Calculations on TiNbC₂ (space group R-3m) with DFT-r2SCAN yield an average DOS within approximately ±0.2 eV of the Fermi level of 0.303 states/eV per atom and a ⟨v_F⟩ of 6.501 10⁵ m/s.
With DFT-PBEsol, we obtain for Mg₂CdC₃N₆ (space group C2/m) an electron effective mass m* of 1.05 m0.
With DFT-HSE06, we obtain for HfTiSi2O8 (space group Imm2) (remark: doubtful: it includes the strain energy of another functional's geometry) an alloy formation enthalpy from the Immm parent compounds TiSi₃O₈ and Hf₃TiO₈ of 87.06 meV atom⁻¹.
Calculations on a substitutional Pd atom in platinum (1/27 substitution) with DFT-PBE (remark: doubtful) yield an average DOS within approximately ±0.4 eV of the Fermi level of 1.544 states/eV per atom.
Calculations on substitutional In on the Ga site in Cu₂GaScO₄ (space group P-3m1) (1/4 substitution) with DFT-PBEsol yield a substitution energy E_sub of 0.71 eV.
Calculations on substitutional As on the Ge site (next to 4 Si) in ordered Sn₀.₁Si₀.₄Ge₀.₅ (space group Cm) (1/15 substitution) with DFT-PBEsol yield a unit-cell parameter a of 6.904 Å, a cell parameter along the c axis of 4.018 Å, a ⟨d⟩ from the doped site to its 4 NNs of 2.455 Å and a relative change in volume per atom of 0.061 %.
Calculations on ordered Ga₀.₂Al₀.₈Sb (space group Cm) with DFT-r2SCAN yield a unit-cell parameter a of 7.551 Å, a b-axis lattice constant of 21.81 Å and a cell parameter along the c axis of 4.372 Å.
With DFT-PBE, we obtain for HfTi₂V₂N₅(001) surface (space group Immm) (7.5 Å thin film) a calculated energy band gap of 0.00 eV.
With DFT-r2SCAN, we obtain for substitutional Li on the Na site in nitratine (nitrate of soda) (space group R-3c) (1/8 substitution) a unit-cell parameter a of 5.014 Å, a cell parameter along the c axis of 16.12 Å, a ⟨d⟩ from the doped site to its 6 NNs of 2.190 Å and a relative change in volume per atom of -2.746 %.
With DFT-PBE, we obtain for substitutional S on the N site (next to 1 Al and 5 Sc) in ordered Sc₀.₇₅Al₀.₂₅N (space group I4/mmm) (1/16 substitution) a unit-cell parameter a of 4.542 Å, a cell parameter along the c axis of 8.816 Å, a ⟨d⟩ from the doped site to its 6 NNs of 2.415 Å and a relative change in volume per atom of 4.415 %.
With DFT-r2SCAN, we obtain for substitutional Se on the Br site in CdSbS₂Br (space group C2/m) (25% Se-doped) a net spin magnetic moment per cell of 1 Bohr magnetons and a maximum site-projected spin moment of 0.553 Bohr magnetons.
Calculations on the (110) surface of orthorhombic CrVO4 (space group Cmcm) (9.2 Å film) with DFT-PBE yield a CBM depth below vacuum of 4.41 eV.
With DFT (LDA), we obtain for niobium(IV) oxide(100) surface (space group C2/m) (12.4 Å thin film) a vacuum work function of 3.16 eV.
Calculations on ordered Al₀.₂₅In₀.₇₅As₀.₂₅Sb₀.₇₅ (space group Amm2) with PET-OMAD-S (machine-learned potential) yield a polycrystalline P-wave velocity of 3.698 km s⁻¹, a transverse elastic wave velocity in the polycrystal of 2.014 km s⁻¹ and a Debye temperature Θ_D from the average sound velocity of 211.9 K.
With DFT-PBE, we obtain for a thin film exposing the (10-10) face of Sc₂Pb (~9 Å thick, outermost Sc replaced by Y) an average DOS within approximately ±0.2 eV of the Fermi level of 1.574 states/eV per atom.
With GLLB-SC, we obtain for the (100) surface of Ga2AlP3 (space group I-4m2) (3.9 Å film) a calculated E_g (direct) of 3.412 eV.